| Crystal | Case | Method | Remark | Magnitude of the vacuum potential step across the slab [eV] |
|---|---|---|---|---|
| isolated slab with 5 metal-atom layers built from bulk P21/c Hf$_{0.5}$Zr$_{0.5}$O$_{2}$ in the ($\bar{1}$11) orientation | Hf and Zr in alternate planes, with 4 × (O replaced by NH) on each face per 44 Å² cell | LDA on r2SCAN+rVV10 geometries | not checked against measurements; sensitive to the arrangement of H | 0.02 |